First-principles data

Formula, Symmetry, Functional, Result
CrNi₅, "Cmmm, orthorhombic", r²SCAN, formation energy per atom 0.03 eV per atom
BaCaN₁₂, "Pm, monoclinic", PBEsol, average volume per atom 14.3 Å^3/atom